Calculated properties

Compound; Symmetry; Case; Method; Remark; Result
CoI2 adsorbed on Si-terminated CoSi2(111); -; -; rev-vdW-DF2; -; "zero-point energy change on adsorption 0.03 eV; net Bader charge on the adsorbate -0.57 e; work function change on adsorption (one adsorbate per 1.12 nm²) -0.18 eV; highest harmonic wavenumber of the adsorbate 250 cm-1"
SiO2/Si3N4 stack (structure 2); -; "N atom (bonded to 1 H at 1.01 Å and 3 Si at 1.77 to 2.02 Å; 2.6 Å from the defect's centre; 3.0 Å into the amorphous Si3N4 from the interface) at an N dangling bond (backed by two Si) (charge -1; 1.3 Å into the amorphous Si3N4 from the interface) in a stack"; HSE06 ΔSCF; "atoms' shifts narrowly missed their lab check; one small model of the interface"; core-level N 1s binding-energy shift (relative to the mean line inside the amorphous Si3N4 without the defect) -0.67 eV
gas-phase dissociative electron attachment e⁻ + SiMe3(iPr) → SiMe2(iPr)⁻ + CH3; -; -; ωB97M-V//ωB97X-D3(BJ); not checked against measurements; thermochemical threshold energy at 0 K 2.98 eV
non-crystalline In–Ga–Zn oxide with [In]:[Ga]:[Zn] = 1:2:1; -; "O atom (bonded to 1 In, 2 Ga and 1 Zn; 3.08 Å from the defect) at an O vacancy (charge 0; the missing O was bonded to 2 Ga and 1 Zn; nearest metals Ga at 1.5 Å, Ga at 1.6 Å, Zn at 2.1 Å, Zn at 3.4 Å and Ga at 3.5 Å)"; HSE06 on r²SCAN geometries; "such values missed their lab check; a learned potential made the glass"; quadrupole coupling C_Q of ¹⁷O 1.56 MHz
the gas-phase dissociative ionization e⁻ + SnMe3(NMe2) → SnMe2(NMe2) + CH3⁺ + 2 e⁻; -; -; r²SCAN-D4//ωB97X-D3(BJ); not checked against measurements; thermochemical threshold energy at 0 K 12.60 eV
β-Si3N4; -; N monovacancy, 3-fold Si-coordinated N site, mean distance 1.73 Å, total magnetic moment 0 μB for q = +1 and 1 μB for q = 0; DFT-r2SCAN; such values missed their lab check; emission width at 0 K (hole capture at charge 0) 0.53 eV
solid C8H18Ge2 (SMILES [CH3][Ge]([CH3])([CH3])[C]#[C][Ge]([CH3])([CH3])[CH3]); -; molecular crystal, P21/c symmetry, primitive-cell Z = 2, hypothetical structure with the Si analogue as template; rev-vdW-DF2; -; "mean Ge-C bond length 1.949 Å; shortest intermolecular C-H contact 2.81 Å; shortest intermolecular H-H contact 2.40 Å; shortest intermolecular Ge-H contact 3.68 Å"
WSi2; I4/mmm; randomly placed W atoms on Si sites, 5.8 per 100 lattice sites, or 9% of the Si sites; r²SCAN on PBEsol geometries; -; density of states at the Fermi level 0.22 states/(eV atom)
step Ru(C2H5)* + H* ⟶ C2H6* + Ru* on the Ru(10-11) slab; -; -; r²SCAN+rVV10//rev-vdW-DF2; this method puts whole depositions too far uphill; reaction energy (each species adsorbed separately) 0.68 eV
hydroxylated m-ZrO2(-111) with 4.5 bridging OH/nm²; -; "reaction [C2H5O]* + Hf(NMe2)4 → NMe2* + [C2H5O]Hf(NMe2)3 (Hf(NMe2)4 = tetrakis(dimethylamido)hafnium) at a full inhibitor layer of ethanol (bound by EtOH + OH* → C2H5O* + H2O; 4.5 per nm²), less one molecule per cell,, simulation cell cross-section 1.33 nm²"; rev-vdW-DF2//r²SCAN+rVV10; not checked against measurements; reaction energy (from the separated reactants to the separated products) 1.87 eV
4H-SiC; -; Ga on the Si site, 4H polytype, charge 0, spin 1/2, on the hexagonal site of Si, about C1 symmetry, nucleus: Si with 4 C at 1.87 to 1.90 Å, 4.86 Å from the atom with the most spin; PBEsol on HSE06 geometries; -; net spin on the atom (in its Voronoi cell) 0.009 electrons
gas-phase reaction Al(hfac)Cl2 → Al(hfac)Cl + Cl; -; hfac: hexafluoroacetylacetonate; ωB97M-V//PBE0-D3(BJ); not checked against measurements; reaction enthalpy at 298 K 438.6 kJ/mol
one adsorbed Ir atom at a B-type step (triangular microfacet) of Ir(111) with an alternating Ir–Sn step edge; -; -; r²SCAN+rVV10; "this method missed its lab check on barriers; the search for paths was incomplete; the adatom is metastable, as it's lower once it enters or rearranges the surface; a saddle lies slightly off the traced path; the program warned about an electronic state; the added element's arrangement is assumed"; "barrier for descending the step by exchange, from its upper edge 0.306 eV; Ehrlich-Schwoebel barrier by exchange (descent saddle less terrace saddle) 0.004 eV"
H:Si(111) surface; -; "reaction SiHCl3(g) + H* → SiHCl2* + HCl(g) (exchange with a surface group; the two bonds swap partners) at a surface Si atom, slab area 1.15 nm² per cell"; transition-state theory on HSE06-D3(BJ)//r²SCAN+rVV10 with a CCSD(T) cluster correction; not checked against measurements; "log10 of the rate of crossing the barrier in s⁻¹ (from the gas at 1 Torr, per free site, 400 °C) -14.7; log10 of the rate of crossing the barrier in s⁻¹ (from the gas at 1 Torr, per free site, 600 °C) -10.9; log10 of the rate of crossing the barrier in s⁻¹ (from the gas at 1 Torr, per free site, 800 °C) -8.4; log10 of the rate of crossing the barrier in s⁻¹ (from the gas at 1 Torr, per free site, 1000 °C) -6.7; log10 of the rate constant of crossing the barrier in s⁻¹ (from the adsorbed state, 400 °C) -5.9; log10 of the rate constant of crossing the barrier in s⁻¹ (from the adsorbed state, 600 °C) -1.7"
fourth transition state in the aqueous cleavage of the Si-N bond of Si(NH2)2(OH)-NHSiH3 (a cluster model of silicon nitride) by H2F3⁻; -; "3 further explicit waters, etchant at 1 mol/L, associative path; at this point: H transfer"; B3LYP-D4/C-PCM; -; "Si-N distance (bond to the leaving group) 1.904 Å; magnitude of the imaginary frequency 740 cm-1"
adsorbate-free Mo(110); -; "Mo atom (in ClMoO; bonded to O and Cl, and to 3 Mo of the surface) of reacted MoOCl4 (split into ClMoO (on Mo) and 3 × Cl (on Mo)), surface concentration Γ = 0.89 nm⁻²"; PBEsol ΔSCF on r²SCAN+rVV10 geometries; "its lab check passed, but had no case like this; other products may be lower; less sure for a transition metal in a compound"; "core-level Mo 3d5/2 binding energy (from the Fermi level, calibrated to one measured line) 227.51 eV; core-level Mo 3d5/2 binding-energy shift (relative to the substrate's own line) -0.39 eV"
180° polarization domain wall on (11-20) in wurtzite-structure BN; -; armchair inversion domain boundary, -4% biaxial strain perpendicular to the c axis; HSE06 on r²SCAN+rVV10 geometries; not checked against measurements; "wall energy 1130.6 mJ/m²; barrier for the whole wall to move one step 1116.9 mJ/m²"
Si–Si backbond rupture by HF in an aqueous medium at a Si(100) site modeled as Si(OH)F-Si on an edge of a Si10 cage with H termination; -; 3 additional explicit water molecules, 1 M etchant, associative mechanism; r²SCAN-D4/SMD//B3LYP-D4; "this method missed its lab check; the change with temperature is unreliable"; log10 of the Eyring rate per bond in s⁻¹ (80 °C, 1 mol/L of etchant) 3.5
amorphous HfO2 with 6.7 OH per nm²; -; "reaction C4H12NSi* + H2 → C4H13NSi + H* at a full inhibitor layer of bis(dimethylamino)dimethylsilane (bound by SiMe2(NMe2)2 + H* → SiC4H12N* + C2H7N; 1.7 per nm²), 1.19 nm² cell, gas at 10 Pa"; transition-state theory on rev-vdW-DF2//r²SCAN+rVV10; "r2SCAN+rVV10 missed its lab check on layers' densities and losses; from a constrained structure, not a true saddle; one patch of a glass that a learned potential made; with estimated vibrations"; log10 of the rate constant of the reaction from the adsorbed state in s⁻¹ (250 °C) -16.1
Cu substituting for one Ir atom at a depth of 2.3 Å in Al/Ir-terminated IrAl(110); -; -; RPBE on rescaled rev-vdW-DF2 geometries; the same calculation in rev-vdW-DF2 missed its lab check on pure metals; "substitution energy (Cu taken from solid Cu, Ir returned to solid Ir) 1.08 eV; segregation energy (from the like site 4.4 Å deep, negative if this site is favored) -0.39 eV"
gas-phase ion-pair formation e⁻ + SiH3(CH2Ph) → SiH2(CH2Ph)⁺ (rearranged) + H⁻ + e⁻; -; -; r²SCAN-D4//ωB97X-D3(BJ); not checked against measurements; thermochemical threshold energy at 0 K 9.48 eV
gas-phase oxidative addition NbCp(CO)3 + SiH4 → NbH(SiH3)Cp(CO)3; -; -; transition-state theory with Eckart tunneling on PBE0-D3(BJ)//ωB97X-D3(BJ); "the same calculation in ωB97M-V missed its lab check on rates; in ωB97M-V at 300 °C it's limited by collisions, so only an upper bound; overstated, as the saddle lies below the reactants; may be far slower at low pressure"; "log10 of the rate constant in cm³ molecule⁻¹ s⁻¹ (100 °C, high-pressure limit) -9.4; log10 of the rate constant in cm³ molecule⁻¹ s⁻¹ (200 °C, high-pressure limit) -9.3; log10 of the rate constant in cm³ molecule⁻¹ s⁻¹ (300 °C, high-pressure limit) -9.3; log10 of the rate constant in cm³ molecule⁻¹ s⁻¹ (400 °C, high-pressure limit) -9.3"
AlN; P63mc; ordered alloy with Ge on 1 of 8 Al sites, wurtzite structure, neutral Al7GeN8 cell of symmetry P3m1, in tension along [0001], other stresses relaxed; DFT-r2SCAN; "run without spin, though a magnetic state lies lower at the highest stress; on a coarse k-mesh that may miss the band edges"; band gap (from the highest filled to the lowest empty level, so zero if the guest adds carriers, at r2SCAN's highest stress) 0.00 eV
initially bare Ag(100), after adsorbing 0.8 Br per nm²; -; removal of one surface atom as AgBr(g), 1.33 nm² cell; rev-vdW-DF2//r²SCAN+rVV10; "not checked against measurements; an upper bound"; removal energy (at the easiest site found, with any ligands taken from the surface) 3.28 eV